crystal, space group, theory, lowest optical phonon at the zone centre (negative if imaginary) [cm⁻¹]
PtMnSi, F-43m, DFT-r2SCAN, 233.6